Compound, System, Theory, Remark, Result
monolayer MgCl2 sliding on monolayer SnS2 from the antiparallel AbC AcB to the antiparallel AbC BaC configuration, "sites lettered from the bottom, anions in capitals, strained to a common lattice", optB86b-vdW, not checked against measurements; this method probably binds layers somewhat too strongly, interlayer binding energy (in AbC AcB stacking) 16.90 meV/Å²; sliding barrier (out of AbC AcB stacking) 11.74 meV per unit cell; sliding barrier per area (out of AbC AcB stacking) 1.016 meV/Å²; sliding barrier (out of AbC BaC stacking) 11.40 meV per unit cell
parallel bilayer of GaSe-type AlSe on ZrS2 sliding from AbC AbbA to AbC BccB stacking, "sites lettered from the bottom, anions in capitals, strained to a common lattice", DFT (LDA), not checked against measurements; the LDA lacks long-range dispersion, interlayer binding energy (in AbC AbbA stacking) 11.08 meV/Å²